First-principles data

compound & space group & method & remark & enthalpy of mixing ΔH$_{mix}$ from the Pmmm end members Hf$_{2}$TiGeO$_{8}$ and Zr$_{2}$TiGeO$_{8}$ [meV per atom] \\
\hline
TiZrHfGeO$_{8}$ & Pmmm & PBE & doubtful: the cell and its end members may not have kept one structure & 0.054 \\